First-principles data

GaAs:Te (F-43m, N_Te = 8.1×10²⁰ cm⁻³, 3.7% of As sites) (periodic neutral impurities, r2SCAN lattice of the undoped host, spin-orbit coupling neglected) was studied in LAK on r2SCAN geometries (remark: not checked against measurements), where its shift of the valence band edge on doping (aligned at the host's cores) equals -0.058 eV, its spectral weight kept by the valence band edge equals 99 %, its share of the valence band edge on Te equals 3.2 %, its shift of the conduction band edge on doping (aligned at the host's cores) equals -0.035 eV, its spectral weight kept by the conduction band edge equals 97 % and its share of the conduction band edge on Te equals 0.9 %.
Within HSE06 on r2SCAN geometries, heavily doped InGaZnO$_{4}$ (R3m) in which 3.1×10²¹ lanthanum atoms per cm³ replace 25% of the indium atoms (Ga and Zn on separate crystal planes, periodically arranged neutral dopants, cell fixed to the undoped r2SCAN one, spin-orbit interaction omitted) (remark: not checked against measurements) is found to have a shift of the valence band edge on doping (aligned at the host's cores) of -0.009 eV, a spectral weight kept by the valence band edge of 94 %, a share of the valence band edge on La of 0.5 %, a shift of the conduction band edge on doping (aligned at the host's cores) of 0.325 eV, a spectral weight kept by the conduction band edge of 88 % and a share of the conduction band edge on La of 0.7 %.
GaAs:B (F-43m, [B] = 1.4×10²¹ cm⁻³, 6.25% of the Ga sublattice) (periodic neutral impurities, r2SCAN lattice of the undoped host, spin-orbit coupling neglected) was studied in HSE06 on r2SCAN geometries (remark: not checked against measurements), where its shift of the valence band edge on doping (aligned at the host's cores) equals 0.002 eV, its spectral weight kept by the valence band edge equals 96 %, its share of the valence band edge on B equals 1.0 %, its shift of the conduction band edge on doping (aligned at the host's cores) equals -0.151 eV, its spectral weight kept by the conduction band edge equals 96 % and its share of the conduction band edge on B equals 4.0 %.
silicon (space group Fd-3m) substitutionally doped with indium to 2.3×10²⁰ atoms/cm³ (0.463 atomic percent) (periodic neutral impurities, r2SCAN lattice of the undoped host, spin-orbit coupling neglected) was studied in LAK on r2SCAN geometries (remark: not checked against measurements), where its shift of the valence band edge on doping (aligned at the host's cores) equals 0.099 eV, its spectral weight kept by the valence band edge equals 81 %, its share of the valence band edge on In equals 6.1 %, its shift of the conduction band edge on doping (aligned at the host's cores) equals 0.016 eV, its spectral weight kept by the conduction band edge equals 99 % and its share of the conduction band edge on In equals 0.4 %.
Within r2SCAN, silicon (space group Fd-3m) substitutionally doped with nitrogen to 3.9×10²⁰ atoms/cm³ (0.781 atomic percent) (periodically repeated neutral impurity with 3m point symmetry, at the pure host's r2SCAN lattice constants, SOC not included) (remark: not checked against measurements; another form is close in energy, and other methods may prefer it) is found to have a shift of the valence band edge on doping (aligned at the host's cores) of -0.011 eV, a spectral weight kept by the valence band edge of 94 %, a share of the valence band edge on N of 1.0 %, a spin splitting of the valence band edge (minority minus majority) of -0.007 eV, a shift of the conduction band edge on doping (aligned at the host's cores) of -0.039 eV and a spectral weight kept by the conduction band edge of 52 %.
Within TASK on r2SCAN geometries, hexagonal SiC (4H, P6₃mc) containing 7.6×10²⁰ As atoms/cm³ in place of 1.56% of the Si atoms (ordered neutral k-site dopants, 4 C neighbors, undoped-host lattice (r2SCAN), site sym. 3m, w/o SOC) (remark: not checked against measurements; another form is close in energy, and other methods may prefer it) is found to have a shift of the valence band edge on doping (aligned at the host's cores) of -0.024 eV, a spectral weight kept by the valence band edge of 99 %, a share of the valence band edge on As of 0.2 %, a shift of the conduction band edge on doping (aligned at the host's cores) of -0.068 eV, a spectral weight kept by the conduction band edge of 93 % and a share of the conduction band edge on As of 3.3 %.
C2/m β-Ga$_{2}$O$_{3}$ with 2.5% Sn substitution on the Ga sublattice (9.5×10²⁰ dopants/cm³) (periodically repeated neutral dopants, site with 6 O neighbors, r2SCAN lattice constants of the pristine host, no SOC) was studied in TASK on r2SCAN geometries (remark: not checked against measurements), where its shift of the valence band edge on doping (aligned at the host's cores) equals -0.039 eV, its spectral weight kept by the valence band edge equals 97 %, its share of the valence band edge on Sn equals 0.0 %, its shift of the conduction band edge on doping (aligned at the host's cores) equals -0.138 eV, its spectral weight kept by the conduction band edge equals 98 % and its share of the conduction band edge on Sn equals 3.8 %.
heavily doped InGaZnO$_{4}$ (R3m) in which 3.1×10²¹ titanium atoms per cm³ replace 25% of the indium atoms (Ga and Zn on separate crystal planes, periodically arranged neutral dopants, cell fixed to the undoped r2SCAN one, spin-orbit interaction omitted) was studied in HSE06 on r2SCAN geometries (remark: not checked against measurements), where its shift of the valence band edge on doping (aligned at the host's cores) equals 0.014 eV, its spectral weight kept by the valence band edge equals 98 %, its share of the valence band edge on Ti equals 0.1 %, its spin splitting of the valence band edge (minority minus majority) equals 0.000 eV, its shift of the conduction band edge on doping (aligned at the host's cores) equals 0.303 eV and its spectral weight kept by the conduction band edge equals 89 %.